Computed values

[SCAN+rVV10] Mg2Pb3S5 in R-3m, No. 166: harmonic mean of the directional hole effective masses = 0.249 m_0
[LDA] CaTlSeBr in R3m: harmonic mean of the directional hole effective masses = 0.431 m_0, G_Hill = 13.32 GPa, VRH-averaged elastic modulus E = 34.56 GPa, elastic constant C11 = 49.09 GPa, elastic constant C12 = 20.09 GPa
[MVS] Al2AsBP2 in P3m1, No. 156: harmonic mean of the directional hole effective masses = 0.346 m_0
[GGA-PBEsol] Sn2SiC3 in Imm2: harmonic mean of the directional hole effective masses = 0.339 m_0, G_Hill = 111.0 GPa, VRH-averaged elastic modulus E = 270.4 GPa, frequency of the highest optical mode at Γ in the computed cell = 777.2 cm⁻¹, ΔE_mix vs. F-43m SiC and F-43m SnC = 52.27 meV/atom, Poisson's ratio (Voigt–Reuss–Hill average) = 0.218
[PBEsol+D3] HgMg4Te6Zn in P3m1, No. 156: harmonic mean of the directional hole effective masses = 0.230 m_0
[r²SCAN] ZnHgS2 in P3m1: harmonic mean of the directional hole effective masses = 0.302 m_0
[r2SCAN+D3(BJ)] Br3I3Li2Te in Cm, No. 8: harmonic mean of the directional hole effective masses = 0.993 m_0, frequency of the highest optical mode at Γ in the computed cell = 265.6 cm⁻¹, ΔE_mix vs. P-31m Li2TeI6 and P-31m Li2TeBr6 = 8.261 meV/atom
[r²SCAN] MgO4Y2 in Cmce, No. 64 (remark: doubtful): harmonic mean of the directional hole effective masses = 1.764 m_0
[GGA-PBEsol] CsF6HfK in P312, No. 149 (remark: doubtful): harmonic mean of the directional hole effective masses = 3.275 m_0
[MGGAC] BeKN in Cmce, No. 64 (remark: doubtful): harmonic mean of the directional hole effective masses = 1.392 m_0
[TASK] RbNa2CuO2 in I4/mmm (remark: doubtful): harmonic mean of the directional hole effective masses = 3.341 m_0
[r2SCAN+D3(BJ)] S4Se2Sn3 in C2/m, No. 12 (remark: doubtful): harmonic mean of the directional hole effective masses = 0.505 m_0
[GGA-PBEsol] Al2Ba2O6Sr in C2/m, No. 12 (remark: doubtful): harmonic mean of the directional hole effective masses = 2.676 m_0
[rSCAN] GeMg2S4 in Fd-3m, No. 227: harmonic mean of the directional hole effective masses = 0.405 m_0
[LDA] CaGaAlS4 in Cmcm: harmonic mean of the directional hole effective masses = 1.233 m_0
[optB88-vdW] InBNAs in Amm2: harmonic mean of the directional hole effective masses = 0.194 m_0
[LDA] Na2InAlSe2S2 in C2: harmonic mean of the directional hole effective masses = 0.578 m_0, ΔE_mix vs. I-4 Na2InAlSe4 and I-4 Na2InAlS4 = 2.069 meV/atom
[GGA-PBEsol] CsClBr6 in R-3m: harmonic mean of the directional hole effective masses = 2.384 m_0, G_Hill = 3.46 GPa, VRH-averaged elastic modulus E = 9.30 GPa, Poisson's ratio (Voigt–Reuss–Hill average) = 0.344, longitudinal acoustic velocity (polycrystalline average) = 1.976 km/s
[GGA-PBEsol] Ba2InO8Rh3 in R3m, No. 160 (remark: doubtful): harmonic mean of the directional hole effective masses = 2.767 m_0
[LDA] LiPN2 in I-42d: harmonic mean of the directional hole effective masses = 1.251 m_0
[GGA-PBEsol] MgCrO4 in P21/c (remark: doubtful): harmonic mean of the directional hole effective masses = 3.030 m_0
[GGA-PBEsol] Mg3S5SeZn3 in P3m1, No. 156: harmonic mean of the directional hole effective masses = 0.421 m_0, G_Hill = 22.74 GPa, VRH-averaged elastic modulus E = 61.03 GPa, elastic constant C11 = 98.28 GPa, elastic constant C12 = 51.52 GPa
[LDA] Zn3CdP8 in P1: harmonic mean of the directional hole effective masses = 0.420 m_0
[LDA] F6PTl in R-3, No. 148 (remark: doubtful): harmonic mean of the directional hole effective masses = 2.724 m_0